Simulation summary

* LaVS4 in I41/a: GW (G₀W₀@r2SCAN) calculated E_gap 1.9 eV
* RbKNaAs in P6₃mc, in the RbKNaSb lattice: HSE06 calculated E_gap 0.4 eV